DFT results

* technetium silicide (TcSi) in Pm-3m: anisotropic Eliashberg theory in PBEsol superconducting temperature by anisotropic Eliashberg theory 9.8 K
* Dy-Hg-Zn-Sn compound Dy₃Hg₂ZnSn₂ in Cmcm: r2SCAN density 10.28 g/cm³, energy above competing phases 44 meV/atom, states at Fermi level 0.51 per eV per atom